Simulation summary

r²SCAN run on Y₄CS₂ (space group Cmmm) finished: enthalpy of formation = -1.6 eV per atom
r²SCAN run on CsRbCa2As2 (space group P4mm) finished: lowest optical-branch frequency at the BZ center (negative for an imaginary mode) = 46.16 1/cm, average high-frequency dielectric constant = 5.328, polarization-averaged long-wavelength refractive index = 2.308, double refraction (ne − no) = -0.104
optPBE-vdW run on BaLaCu₂Bi₂ (space group P3̄m1) finished: density of states within about 0.2 eV of the Fermi energy = 0.537 states/eV per atom
optB86b-vdW run on MoIr₂Cu (space group I4/mmm) finished: average volume per atom = 14 A^3/atom
r²SCAN run on Rh₂Ni₃ (space group I4/mmm) finished: density of states within about 0.2 eV of the Fermi energy = 0.953 states/eV per atom, near-EF spin polarization = -57.38 %, maximum atom-resolved spin moment = 0.936 Bohr magnetons
LDA+SOC run on VMo₅Al₂ (space group P4̄m2) finished: density of states within about 0.2 eV of the Fermi energy = 0.357 states/eV per atom
v2-sregTM run on ordered In₀.₅Ga₀.₅P₀.₅Sb₀.₅ (space group R3m), uniaxial strain ∥ [0001]: +3.6% finished: density of states within about 0.2 eV of the Fermi energy = 0.086 states/eV per atom
AM05 run on TiSi (space group P21/m) finished: computed Eg = 0.0 eV [experiment: TiSi (Pnma): band gap 0 eV (metallic, no gap)]
Stillinger-Weber (force field) run on CdZn3Se3Te (space group P3m1) (remark: without LO-TO splitting) finished: highest optical phonon frequency at Γ = 323 1/cm
r²SCAN run on ordered Hf₀.₅Zr₀.₅Mo₂ (space group F4̄3m) (remark: without LO-TO splitting) finished: highest optical phonon frequency at Γ = 328 1/cm
r²SCAN run on AcSeBr (space group P4/nmm) finished: ε(0) = 13
SG4 run on Li₂Ba₂SbBi (space group P6̄m2) finished: hole conductivity effective mass (directional harmonic mean) = 0.137 m0, Hill shear modulus = 23.98 GPa, VRH Young's modulus = 57.21 GPa, second-order elastic constant C11 = 69.29 GPa, second-order elastic constant C12 = 12.51 GPa
SevenNet-l3i5 (machine-learned potential) run on ordered MgZn₀.₅Cd₀.₅PtO₄ (space group Imm2) finished: average volume per atom = 12 A^3/atom
r²SCAN run on Na₆H₄IBr (space group C2/m) finished: enthalpy of formation = -0.7 eV per atom
r2SCAN+rVV10 run on ordered MoS₁.₅Se₀.₅ (space group Pm) finished: average volume per atom = 19 A^3/atom
r2SCAN+D3(BJ)-ATM run on Ca₃CdO₄ (space group Pmmm) finished: ε(0) = 14
r2SCAN+D3(BJ)-ATM+SOC run on MgScCu₃Ag (space group R3m) finished: enthalpy of formation = -0.2 eV per atom
SevenNet-l3i5 (machine-learned potential) run on Ta₅V (space group P4/mmm) finished: bulk modulus = 187 GPa
PBE0 run on NiSe₆Br₂ (space group P1̄), lattice parameters set to PdSe₆Br₂ values finished: computed Eg (direct) = 2.531 eV
rev-vdW-DF2 run on NiAu₃ (space group P4/mmm), -4.5% biaxial (001) strain at constant perpendicular cell length finished: density of states within about 0.2 eV of the Fermi energy = 0.491 states/eV per atom, ⟨vF⟩ = 6.070 10⁵ m/s
AM05 run on Cs₂SF₄Cl₂ (space group I4/m) finished: computed Eg (direct) = 2.325 eV
HSE03+SOC run on ZrTiPd2Cu2In2 (space group P-4m2) finished: computed Eg = 0.0 eV
GGA-PBEsol run on ilmenite-type LiNbO₃, +2% (112̄0) biaxial strain finished: energy relative to the unstrained structure = 3.940 meV atom⁻¹, mean in-plane stress (negative in compression) = 2.736 GPa
r²SCAN run on CaPdNiP₂ (space group I4̄m2), uniaxial strain ∥ [001]: +1.2% finished: lowest optical-branch frequency at the BZ center (negative for an imaginary mode) = 95.45 1/cm